Calculated properties

* monoclinic ZrO2, C_O, charge state -2, at the O site coordinated by 4 Zr at 2.15–2.27 Å: r²SCAN (remark: such values missed their lab check, which had only other elements) average initial-state Zr 3d core-level shift (CLS, binding-energy scale) from pristine bulk for 2 atoms in the shell 2.1 Å from the defect center, lower in value of the shell's 2 environments -1.12 eV, initial-state Zr 3d core-level binding energy shift relative to the pristine crystal for an atom 2.1 Å from the defect center (higher value of 2 inequivalent site types at that distance) -0.97 eV, initial-state Zr 3d core-level shift ΔE_B with respect to the perfect crystal for the atom at 2.2 Å from the defect centre -1.05 eV, initial-state Zr 3d core-level shift ΔE_B with respect to the perfect crystal for the atom at 4.5 Å from the defect centre -0.47 eV
* HfZrO4 (space group Pc), S_O, ferroelectric orthorhombic phase with alternating (001) planes of Hf and Zr, q = +2, at the O site neighboring 2 Hf at 2.04–2.13 Å and 1 Zr at 2.17 Å: r²SCAN (remark: such values missed their lab check, which had only other elements) initial-state Zr 3d core-level shift ΔE_B with respect to the perfect crystal for the atom at 2.5 Å from the defect centre 0.11 eV, initial-state Zr 3d core-level shift ΔE_B with respect to the perfect crystal for the atom at 3.1 Å from the defect centre 0.37 eV